Simulation summary

[r²SCAN+rVV10] USbSe (space group P4/nmm, no. 129): volume-normalised absorption cross-section of a small spherical particle in water over 400–700 nm = 18 μm²/μm³, volume-normalised absorption cross-section of a small spherical particle in water over 700–1350 nm = 5.7 μm²/μm³